Computed values

| crystal | symmetry | system | functional | result |
|---|---|---|---|---|
| orthorhombic SnGe (tin germanide) | No. 69 | - | GGA-PBEsol | near-Fermi-level density of states (DOS, window half-width ≈ 0.4 eV) 0.419 states/eV per atom |
| rhombohedral graphite (C) | - | ultrathin sheet, 2 layers | rev-vdW-DF2 | mean nearest-neighbor separation 1.423 Å; distance between the outermost atomic planes 3.336 Å; mean interlayer d-spacing 3.335 Å |
| tetragonal Ir₂AlGa intermetallic | No. 123 | - | GGA-PBE | near-Fermi-level density of states (DOS, window half-width ≈ 0.4 eV) 0.283 states/eV per atom |
| hexagonal ScCd₃ intermetallic | No. 194 | (0001) face, 7.2 Å film | WC | work function φ 4.07 eV |